LiCu2Ge (space group Fm-3m, No. 225); r2SCAN (remark: not checked against measurements); open-sheet share of the Fermi surface area 91 %; contribution of closed hole sheets to the total Fermi surface area 8 %
gas-phase dissociative ionization e⁻ + WF6(NMe3) → WF5(NMe3)⁺ + F + 2 e⁻; ωB97M-V//ωB97X-D3(BJ) (remark: not checked against measurements); thermochemical threshold at 0 K 11.59 eV
dissociation of adsorbed Pt(CH2CHCH2) into adsorbed Pt and CH2CHCH2 on the Si-terminated (011) surface of PtSi (lattice parameters b < a < c); optB88-vdW//rev-vdW-DF2 (remark: the same calculation in rev-vdW-DF2 missed its lab check); forward barrier Ea,fwd, referenced to the adsorbed reactant 0.52 eV
surface Si vacancy on Hf/Si-terminated HfSi(001) (FeB structure), non-reconstructed surface, lowest-γ termination; RPBE + transition-state theory with r2SCAN vibrations (remark: the same calculation in r2SCAN missed its lab check on pure metals' adatoms; this ideal face wouldn't be stable in equilibrium); log10 of the single-defect diffusivity transverse to [010] in cm² s⁻¹ at 300 °C -23.6; log10(δD_s / cm³ s⁻¹) at 100 °C across [010], stoichiometric crystal -63.8; log10(δD_s / cm³ s⁻¹) at 300 °C across [010], stoichiometric crystal -44.3; log10(δD_s / cm³ s⁻¹) at 400 °C across [010], stoichiometric crystal -38.9